Simulation summary

Task: estimate the scalar-relativistic LDA result for a single gas-phase pair of neutral Li and Ti atoms (lowest electronic state found, classical scattering by the repulsive part of the potential, by centre-of-mass energy) (remark: not checked against measurements).
Answer: momentum-transfer cross section (at 100 eV) 1.57 Å², momentum-transfer cross section (at 300 eV) 0.743 Å², momentum-transfer cross section (at 1000 eV) 0.292 Å² and momentum-transfer cross section (at 3000 eV) 0.103 Å²

Q: What does scalar-relativistic LDA give for a single gas-phase pair of neutral Cl and Bi atoms (lowest electronic state found, classical scattering by the repulsive part of the potential, by centre-of-mass energy) (remark: not checked against measurements)?
A: The momentum-transfer cross section (at 100 eV) is 4.76 Å², the momentum-transfer cross section (at 300 eV) is 2.90 Å², the momentum-transfer cross section (at 1000 eV) is 1.54 Å² and the momentum-transfer cross section (at 3000 eV) is 0.784 Å².

Q: What does scalar-relativistic Hartree-Fock give for a single gas-phase pair of neutral Ge and Lu atoms (lowest electronic state found, classical scattering by the repulsive part of the potential, by centre-of-mass energy) (remark: not checked against measurements)?
A: The momentum-transfer cross section (at 100 eV) is 4.61 Å², the momentum-transfer cross section (at 300 eV) is 2.91 Å², the momentum-transfer cross section (at 1000 eV) is 1.64 Å² and the momentum-transfer cross section (at 3000 eV) is 0.921 Å².

Task: estimate the scalar-relativistic PBE0 result for a single gas-phase pair of neutral As and Ba atoms (lowest electronic state found, classical scattering by the repulsive part of the potential, by centre-of-mass energy) (remark: not checked against measurements).
Answer: momentum-transfer cross section (at 100 eV) 5.29 Å², momentum-transfer cross section (at 300 eV) 3.24 Å², momentum-transfer cross section (at 1000 eV) 1.76 Å² and momentum-transfer cross section (at 3000 eV) 0.921 Å²

Task: estimate the scalar-relativistic r2SCAN result for a single gas-phase pair of neutral P and Cs atoms (lowest electronic state found, classical scattering by the repulsive part of the potential, by centre-of-mass energy) (remark: not checked against measurements).
Answer: momentum-transfer cross section (at 100 eV) 4.73 Å², momentum-transfer cross section (at 300 eV) 2.75 Å², momentum-transfer cross section (at 1000 eV) 1.34 Å² and momentum-transfer cross section (at 3000 eV) 0.634 Å²

Task: estimate the scalar-relativistic LDA result for a single gas-phase pair of neutral Ti and W atoms (lowest electronic state found, classical scattering by the repulsive part of the potential, by centre-of-mass energy) (remark: not checked against measurements).
Answer: momentum-transfer cross section (at 100 eV) 3.82 Å², momentum-transfer cross section (at 300 eV) 2.55 Å², momentum-transfer cross section (at 1000 eV) 1.47 Å² and momentum-transfer cross section (at 3000 eV) 0.793 Å²

Q: What does scalar-relativistic LDA give for a single gas-phase pair of neutral Al and Ir atoms (lowest electronic state found, classical scattering by the repulsive part of the potential, by centre-of-mass energy) (remark: not checked against measurements)?
A: The momentum-transfer cross section (at 100 eV) is 3.77 Å², the momentum-transfer cross section (at 300 eV) is 2.36 Å², the momentum-transfer cross section (at 1000 eV) is 1.24 Å² and the momentum-transfer cross section (at 3000 eV) is 0.628 Å².

Q: What does scalar-relativistic r2SCAN give for a single gas-phase pair of neutral Na and In atoms (lowest electronic state found, classical scattering by the repulsive part of the potential, by centre-of-mass energy) (remark: not checked against measurements)?
A: The momentum-transfer cross section (at 100 eV) is 3.59 Å², the momentum-transfer cross section (at 300 eV) is 2.15 Å², the momentum-transfer cross section (at 1000 eV) is 1.05 Å² and the momentum-transfer cross section (at 3000 eV) is 0.496 Å².

Task: estimate the scalar-relativistic ωB97M-V result for an isolated pair of neutral Co and In atoms (lowest electronic state found, classical scattering by the repulsive part of the potential, by centre-of-mass energy) (remark: not checked against measurements).
Answer: momentum-transfer cross section (at 100 eV) 4.37 Å², momentum-transfer cross section (at 300 eV) 2.72 Å², momentum-transfer cross section (at 1000 eV) 1.45 Å² and momentum-transfer cross section (at 3000 eV) 0.781 Å²

Q: What does scalar-relativistic PBE0 give for a single gas-phase pair of neutral Li and O atoms (lowest electronic state found, classical scattering by the repulsive part of the potential, by centre-of-mass energy) (remark: not checked against measurements)?
A: The momentum-transfer cross section (at 100 eV) is 0.803 Å², the momentum-transfer cross section (at 300 eV) is 0.352 Å², the momentum-transfer cross section (at 1000 eV) is 0.123 Å² and the momentum-transfer cross section (at 3000 eV) is 0.0354 Å².

Task: estimate the scalar-relativistic MP2 result for a single gas-phase pair of neutral Mn and Ni atoms (lowest electronic state found, classical scattering by the repulsive part of the potential, by centre-of-mass energy) (remark: not checked against measurements; less sure, as one determinant describes the pair poorly; far from CCSD(T), as second order isn't enough).
Answer: momentum-transfer cross section (at 100 eV) 3.00 Å², momentum-transfer cross section (at 300 eV) 1.91 Å², momentum-transfer cross section (at 1000 eV) 1.04 Å² and momentum-transfer cross section (at 3000 eV) 0.551 Å²

Task: estimate the scalar-relativistic PBE0 result for a single gas-phase pair of neutral Cu and Ru atoms (lowest electronic state found, classical scattering by the repulsive part of the potential, by centre-of-mass energy) (remark: not checked against measurements).
Answer: momentum-transfer cross section (at 100 eV) 3.92 Å², momentum-transfer cross section (at 300 eV) 2.49 Å², momentum-transfer cross section (at 1000 eV) 1.39 Å² and momentum-transfer cross section (at 3000 eV) 0.764 Å²

Task: estimate the scalar-relativistic LDA result for an isolated pair of neutral Na and P atoms (lowest electronic state found, classical scattering by the repulsive part of the potential, by centre-of-mass energy) (remark: not checked against measurements).
Answer: momentum-transfer cross section (at 100 eV) 2.36 Å², momentum-transfer cross section (at 300 eV) 1.33 Å², momentum-transfer cross section (at 1000 eV) 0.588 Å² and momentum-transfer cross section (at 3000 eV) 0.233 Å²

Task: estimate the scalar-relativistic ωB97M-V result for an isolated pair of neutral O and Mn atoms (lowest electronic state found, classical scattering by the repulsive part of the potential, by centre-of-mass energy) (remark: not checked against measurements).
Answer: momentum-transfer cross section (at 100 eV) 1.95 Å², momentum-transfer cross section (at 300 eV) 1.16 Å², momentum-transfer cross section (at 1000 eV) 0.583 Å² and momentum-transfer cross section (at 3000 eV) 0.247 Å²

Q: What does scalar-relativistic LDA give for a single gas-phase pair of neutral Mn and Sr atoms (lowest electronic state found, classical scattering by the repulsive part of the potential, by centre-of-mass energy) (remark: not checked against measurements)?
A: The momentum-transfer cross section (at 100 eV) is 3.74 Å², the momentum-transfer cross section (at 300 eV) is 2.37 Å², the momentum-transfer cross section (at 1000 eV) is 1.31 Å² and the momentum-transfer cross section (at 3000 eV) is 0.661 Å².

Task: estimate the scalar-relativistic PBE0 result for an isolated pair of neutral Cd and Ir atoms (lowest electronic state found, classical scattering by the repulsive part of the potential, by centre-of-mass energy) (remark: not checked against measurements).
Answer: momentum-transfer cross section (at 100 eV) 5.47 Å², momentum-transfer cross section (at 300 eV) 3.57 Å², momentum-transfer cross section (at 1000 eV) 2.08 Å² and momentum-transfer cross section (at 3000 eV) 1.18 Å²